DFT results

## YScAl2N4 (space group I-4m2)
revPBE results
remark: doubtful: it includes the strain energy of another functional's geometry
mixing energy relative to YSc3N4 and YAl3N4 in the I4/mmm structure: 11.37 meV per atom

## YSc2AlN4 (space group I-4m2)
RPBE results
remark: doubtful: it includes the strain energy of another functional's geometry
mixing energy relative to YSc3N4 and YAl3N4 in the I4/mmm structure: 66.20 meV per atom